DFT results

crystal & theory & remark & result \\
\hline
P42/mnm TiO2(110) on R-3m Al4C3(0001) & r²SCAN+rVV10 & - & work of separation 0.87 J/m²; shortest distance across 1.92 Å; interface dipole 0.92 eV \\
hexagonal Pt$_{2}$B(0001)/rhombohedral La$_{2}$GeI$_{2}$(0001) interface & r²SCAN+rVV10 with HSE06 band edges & this method failed a lab check: a barrier's change between two metals on one substrate & electron barrier 0.01 eV; hole barrier 0.62 eV \\
Ir$_{3}$Sb in contact with amorphous hafnium oxide & r2SCAN & a learned potential made the glass; this method failed a lab check: effective work function on HfO₂ & effective work function 4.782 eV \\
Sc$_{5}$Sn$_{3}$ on top of zinc oxide (10-10) & r²SCAN with HSE06 band edges & this method failed its lab check & electron barrier -0.17 eV; hole barrier 2.67 eV \\